| Formula | Space group | System | Functional | Remark | Axial component of the ⁴⁷Ti hyperfine tensor, (A∥ − a$_{iso}$)/2 [MHz] |
|---|---|---|---|---|---|
| ordered Hf$_{0.5}$Zr$_{0.5}$O$_2$ | Pc | La–Ti defect pair (La$_{\mathrm{Zr}}$–Ti$_{\mathrm{Hf}}$), polar orthorhombic phase, Hf and Zr in alternate (001) planes, charge -2, spin 1/2, about C1 symmetry, nucleus: Ti with 7 O at 1.92 to 2.48 Å, part of the defect and with the most spin | HSE06 | transition-metal guests' couplings missed their lab check; the orbital term is left out, and may be large | 16.6 |
| cubic MgO | Fm$\bar{3}$m | substitutional Ti on the Mg site, charge 0, spin 1, about C2h symmetry, nucleus: Ti with 6 O at 2.14 to 2.19 Å, part of the defect and with the most spin | DD-PBE0 on HSE06 geometries | transition-metal guests' couplings missed their lab check; the orbital term is left out, and may be large | -6.95 |